## ordered Cd0.25Hg0.25Zn0.5Te (Amm2, orthorhombic), 46% unlike-species pairs, Cm ordering
HSE06 results
energy of formation: -0.5 eV per atom

## Ca3Hf2Te7 (I4/mmm, tetragonal)
MACE-MPA-0 (machine-learned potential) results
remark: without LO-TO splitting
top optical phonon: 186 cm⁻¹

## HfSnS2Se2 (Cm, monoclinic)
HSE06+D3(BJ) results
remark: doubtful
calculated band gap: 0.4 eV

## CH3SiNO (Pnma, orthorhombic), at 4 gigapascals
DD-r2SCANH results
calculated band gap: 8.6 eV